When In₃Li₅O₄ in C2/m is calculated with DFT (PBEsol), the mean distance from the Li site to its 2 nearest neighbours is 1.855 Å.
When LiCu₇O₄ in P2/m is calculated with DFT (PBEsol), the mean distance from the Li site to its 2 nearest neighbours is 1.794 Å.